At the r²SCAN level, cubic dizirconium carbide shows a density of states within about 0.4 eV of the Fermi level of 0.390 states/eV per atom.
At the r²SCAN level, a neutral vacancy on the Cr sublattice (V$_{\mathrm{Cr}}$) in Ru$_5$CrSi$_4$ (#123) (40 atoms per supercell) (remark: not the ground state; doubtful) shows a density of states within about 0.4 eV of the Fermi level of 0.339 states/eV per atom.
According to r²SCAN, substitutional O on the N site (O$_{\mathrm{N}}$) (next to 4 Hf and 2 W) in W$_3$HfN$_2$ (#99) (1 of 8 replaced) has a density of states within about 0.4 eV of the Fermi level of 0.304 states/eV per atom.
At the r²SCAN level, a neutral vacancy on the Lu sublattice (V$_{\mathrm{Lu}}$) in Pd$_4$Lu$_3$ (#148) (28 atoms per supercell) shows a density of states within about 0.4 eV of the Fermi level of 0.414 states/eV per atom.
At the r²SCAN level, substitutional Zn on the Mg site (Zn$_{\mathrm{Mg}}$) in Rh$_5$Mg$_2$B$_2$Ge (#127) (25% Zn-doped) shows a density of states within about 0.4 eV of the Fermi level of 0.212 states/eV per atom.
According to LDA, ScGeSe (#129) has a density of states within about 0.4 eV of the Fermi level of 0.412 states/eV per atom, a shear modulus (Hill average) of 59.52 GPa, a Young's modulus (Hill average) of 146.8 GPa, an elastic constant C11 of 190.7 GPa, an elastic constant C12 of 58.45 GPa and an elastic constant C13 of 46.84 GPa.
At the r²SCAN level, Zn substituting for Sn in Rh3Sn (Pm-3m) (25% Zn) shows a density of states within about 0.4 eV of the Fermi level of 1.027 states/eV per atom.
At the HSE level, O substituting for C (site 4 of 6) in Ti2Ta2AlC3 (P3m1) (16.7% O) shows a density of states within about 0.4 eV of the Fermi level of 0.261 states/eV per atom.
According to AM05, Mn$_3$NbTiHf (#139) has a density of states within about 0.4 eV of the Fermi level of 0.944 states/eV per atom, a spin polarisation near the Fermi level of -31.42 % and a largest spin moment on one atom of 1.536 μB.
According to r2SCAN+rVV10+SOC, SnCu$_4$Pd$_{12}$Sr$_8$Sb$_{15}$ (#44) has a density of states within about 0.4 eV of the Fermi level of 0.387 states/eV per atom.
At the GGA-PBEsol level, a neutral Ag-on-La antisite in MgLaAgSi2 (I-4m2) (25-atom cell) shows a density of states within about 0.4 eV of the Fermi level of 0.335 states/eV per atom.
According to LDA, a neutral vacancy on the Ga sublattice (V$_{\mathrm{Ga}}$) (site 1 of 4) in Ga$_4$N$_3$As (#31) (32 atoms per supercell) has a density of states within about 0.4 eV of the Fermi level of 0.235 states/eV per atom.
According to r²SCAN, substitutional Al on the Ge site (Al$_{\mathrm{Ge}}$) in CuNi$_5$Ge$_2$ (#55) (1 of 8 replaced) has a density of states within about 0.4 eV of the Fermi level of 0.458 states/eV per atom.
According to HISS, a neutral Ti-on-Sr antisite (site 2 of 2) in Sr3Ta2TiO9 (P-3m1) (45-atom cell) has a density of states within about 0.4 eV of the Fermi level of 0.177 states/eV per atom.
According to r²SCAN, a neutral Ga-on-Au antisite defect (Ga$_{\mathrm{Au}}$) in GaZnAu$_2$Sr (#119) (25 atoms per supercell) has a density of states within about 0.4 eV of the Fermi level of 0.428 states/eV per atom.
According to r2SCAN+D3(BJ)-ATM, substitutional S on the As site (S$_{\mathrm{As}}$) in In$_2$AsSb (#129) (1 of 8 replaced) has a density of states within about 0.4 eV of the Fermi level of 0.352 states/eV per atom.
At the r²SCAN level, a neutral Ru self-interstitial (Ru$_{\mathrm{i}}$) in In$_5$Ru$_4$La$_9$ (#139) (36 atoms per supercell) shows a density of states within about 0.4 eV of the Fermi level of 0.655 states/eV per atom.
At the r2SCAN+SOC level, a neutral Sc-on-Zr antisite defect (Sc$_{\mathrm{Zr}}$) in Ga$_2$Pd$_4$ZrSc (#187) (32 atoms per supercell) shows a density of states within about 0.4 eV of the Fermi level of 0.542 states/eV per atom.
At the mBEEF level, substitutional Cd on the Nb site (Cd$_{\mathrm{Nb}}$) in δ′-niobium nitride (1 of 18 replaced) shows a density of states within about 0.4 eV of the Fermi level of 0.266 states/eV per atom.
According to MS-B86bl, substitutional Sn on the Al site (Sn$_{\mathrm{Al}}$) in AlRu$_4$Sc$_2$Mg (#123) (1 of 4 replaced) has a density of states within about 0.4 eV of the Fermi level of 0.991 states/eV per atom.
At the r²SCAN level, NbRh5Si (P4/mmm) shows a density of states within about 0.4 eV of the Fermi level of 0.677 states/eV per atom.
At the TASK level, GaPtSr (#187) shows a density of states within about 0.4 eV of the Fermi level of 0.574 states/eV per atom.
According to optB88-vdW, a neutral vacancy on the Y sublattice (V$_{\mathrm{Y}}$) (5-fold site) in yttrium monocarbide (YC) (#12) (24 atoms per supercell) has a density of states within about 0.4 eV of the Fermi level of 0.537 states/eV per atom.
At the HSE level, a neutral Sn self-interstitial (Sn$_{\mathrm{i}}$) in Sn$_5$La$_8$P (#82) (28 atoms per supercell) shows a density of states within about 0.4 eV of the Fermi level of 0.610 states/eV per atom.
At the GGA-PBEsol level, Co substituting for Fe in FeSi2 (P4/mmm) (25% Co) shows a density of states within about 0.4 eV of the Fermi level of 0.435 states/eV per atom, a spin polarisation near the Fermi level of 6.91 %, a net spin moment of the cell of 0.959 μB and a largest spin moment on one atom of 0.411 μB.
According to HSE, a neutral Mg-on-In antisite (next to 12 In) in MgIn7 (Fm-3m) (32-atom cell) (remark: doubtful) has a density of states within about 0.4 eV of the Fermi level of 0.451 states/eV per atom.
According to GGA-PBEsol, Hf2RhAu3 (P4mm) has a density of states within about 0.4 eV of the Fermi level of 0.444 states/eV per atom.
At the r²SCAN level, V5Au (Cmmm) shows a density of states within about 0.4 eV of the Fermi level of 0.957 states/eV per atom.
At the GGA-PBEsol level, substitutional In on the Au site (In$_{\mathrm{Au}}$) in BiAu$_2$Sr$_2$ (#127) (1 of 12 replaced) shows a density of states within about 0.4 eV of the Fermi level of 0.524 states/eV per atom.
At the r²SCAN level, substitutional Sn on the Ge site (Sn$_{\mathrm{Ge}}$) in Cu$_3$Ca$_2$Ge (#194) (1 of 6 replaced) shows a density of states within about 0.4 eV of the Fermi level of 0.398 states/eV per atom.
According to r2SCAN+SOC, substitutional Br on the Se site (Br$_{\mathrm{Se}}$) in Ti$_3$NSe (#63) (1 of 6 replaced) has a density of states within about 0.4 eV of the Fermi level of 0.607 states/eV per atom.
At the SG4 level, substitutional P on the C site (P$_{\mathrm{C}}$) (site 1 of 3) in ZrHfCN (#156) (16.7% P-doped) shows a density of states within about 0.4 eV of the Fermi level of 0.256 states/eV per atom.